bare Co(0001), surface Co atom (bonded to 9 Co, and to Cl and Mo of the adsorbate; 0.1 Å above the adsorbate-free surface's top heavy atom; one of 2 alike) beside intact adsorbed MoOCl4, coverage 1.19 per nm² by RPBE ΔSCF on r2SCAN+rVV10 geometries (remark: its lab check passed, but had no case like this; at best metastable, as a reacted form is lower; about the mean of a spin-split line) => ΔE$_{B}$(Co 2p3/2) relative to the substrate line -0.24 eV